First-principles data

- three-coordinate F in the HfO2 layer of a HfO2 (4 nm)/SiO2 (1 nm) gate stack with an interface dipole of +0.2 V: HSE06 trap levels in a multiphonon trap-assisted tunnelling and Tsu-Esaki device model log₁₀ JG (A cm⁻²) -4.29